r²SCAN+rVV10 with HSE06 band edges + a hydrogenic model with r²SCAN's band mass predicts that Y on Mg's site in MgZnSe2 in P-4m2 (an ordered alloy) (remark: the host's gap may be too narrow; this method missed its lab check) has a transition level above valence band (+1/0) of 2.90 eV and a transition level below conduction band (+1/0) of 0.04 eV.
G0W0@r²SCAN + r²SCAN relaxation energies gives a silver interstitial defect in rutile MgF₂ in P4₂/mnm (remark: a lower state may be missing; less sure for a partly filled d or f shell; an unsure finite-size correction; the host's gap may be too narrow; the guest may have taken a host atom's site; not converged with the cell's size; not checked against measurements) a transition level above valence band (+2/+1) of 3.74 eV.
hybrid DFT (HSE06) gives the complex formed by sulfur on the arsenic site and a gallium vacancy defect in zinc-blende GaAs (net spin 2 μB at charge 0 and 1 μB at charge -1) (remark: the spin is unsure) a transition level above valence band (0/-1) of 0.20 eV and a transition level below conduction band (0/-1) of 1.15 eV.
r²SCAN+rVV10 predicts that Sn-site Nb in free-standing 1T-SnS₂ single layer (remark: such values missed their lab check) has a transition level above valence band (+1/0) of 0.92 eV, a transition level below conduction band (+1/0) of 1.03 eV, a transition level relative to the vacuum level (+1/0) of -6.19 eV, a transition level above valence band (0/-1) of 1.67 eV, a transition level below conduction band (0/-1) of 0.29 eV and a transition level relative to the vacuum level (0/-1) of -5.45 eV.
r²SCAN+rVV10 with HSE06 band edges gives interstitial Si in rhombohedral Bi2Se3 in R-3m (remark: a lower state may be missing; spin-orbit coupling matters here, and is left out; this method missed its lab check) a transition level above valence band (+4/+2) of 0.55 eV and a transition level below conduction band (+4/+2) of 0.26 eV.
hybrid DFT (HSE06) gives cadmium on the hafnium site in hafnon (HfSiO₄) (remark: the host's gap may be too narrow) a transition level above valence band (0/-2) of 1.01 eV and a transition level below conduction band (0/-2) of 6.23 eV.
DFT (r2SCAN) gives the complex formed by sulfur on the carbon site and a nitrogen interstitial defect in 4H-SiC (in its lowest form at each charge) (remark: not checked against measurements) a transition level above valence band (+1/-1) of 2.40 eV, a pressure coefficient of the transition level's height above the valence band (+1/-1) of 5 meV/GPa and a pressure coefficient of the transition level's depth below the conduction band (+1/-1) of -2 meV/GPa.
hybrid DFT (HSE06) gives an iron interstitial defect in 2H-MoSe₂ (remark: a lower state may be missing; less sure for a partly filled d or f shell; a charge may not be stable; this method missed its lab check) a transition level above valence band (+1/0) of 1.19 eV, a transition level below conduction band (+1/0) of 0.22 eV, a transition level above valence band (0/-1) of 1.32 eV and a transition level below conduction band (0/-1) of 0.09 eV.
hybrid DFT (HSE06) gives a manganese interstitial defect in zinc-blende BP (remark: a lower state may be missing; less sure for a partly filled d or f shell; a charge may not be stable; this method missed its lab check) a transition level above valence band (+2/+1) of 0.23 eV and a transition level below conduction band (+2/+1) of 1.73 eV.
DD-r²SCAN gives the complex formed by scandium on the gallium site and a nitrogen interstitial in wurtzite GaN (net spin 1 μB at charge +2 and 2 μB at charge +1) a transition level above valence band (+2/+1) of 0.61 eV and a transition level below conduction band (+2/+1) of 3.08 eV.
DD-RSH-CAM gives Ir on Si's site in ZrSiO4 in I41/amd (remark: spin-orbit coupling matters here, and is left out; less sure for a partly filled d or f shell) a transition level above valence band (+3/+2) of 1.06 eV, a transition level below conduction band (+3/+2) of 6.94 eV, a transition level above valence band (+2/+1) of 1.99 eV, a transition level below conduction band (+2/+1) of 6.01 eV, a transition level above valence band (+1/0) of 2.93 eV and a transition level below conduction band (+1/0) of 5.07 eV.
DD-r²SCAN gives the complex formed by gallium on the silicon site and magnesium on the silicon site in α-quartz SiO₂ (in its lowest form at each charge) (remark: not checked against measurements) a transition level above valence band (0/-1) of 4.29 eV.
r²SCAN with HSE06 band edges gives W on Be's site in wurtzite BeO in P63mc (remark: spin-orbit coupling matters here, and is left out; less sure for a partly filled d or f shell; an unsure finite-size correction; the host's gap may be too narrow) a transition level above valence band (-2/-3) of 8.46 eV, a transition level below conduction band (-2/-3) of 1.11 eV, a transition level above valence band (-3/-4) of 8.84 eV and a transition level below conduction band (-3/-4) of 0.73 eV.
DFT (r2SCAN) predicts that platinum on the zirconium site in baddeleyite (ZrO₂) (net spin 1 μB at charge -3 and 0 μB at charge -4, in a metastable form at charge -3) (remark: it has rearranged away from the named sites; one charge is never the lowest (negative U); this method missed its lab check) has a transition level above valence band (-3/-4) of 2.79 eV and a transition level below conduction band (-3/-4) of 1.36 eV.
DD-RSH-CAM gives bismuth on the selenium site in As1 Ge1 Se1 in Pnna (remark: spin-orbit coupling matters here, and is left out; this method missed its lab check) a transition level above valence band (+1/0) of 0.89 eV, a transition level below conduction band (+1/0) of 1.57 eV, a transition level above valence band (0/-1) of 1.57 eV and a transition level below conduction band (0/-1) of 0.89 eV.
r²SCAN+rVV10 on r²SCAN geometries predicts that an extra Sb atom in amorphous La2O3 (mean over cells' lowest sites) (remark: not checked against measurements; a learned potential made the glass; charge or spin leaves the guest in some cells; an electronic state is unsure; a charge between them is left out, as it didn't stay on the guest) has a transition level above valence band (+5/+3) of 0.76 eV.